Simulation summary

SrCaCl4 in P4/mmm; PET-OMat-S (machine-learned potential) (remark: doubtful: the cell and its end members may not have kept one structure); formation energy referenced to the Fm-3m phases of SrCl2 and CaCl2 6.704 meV per atom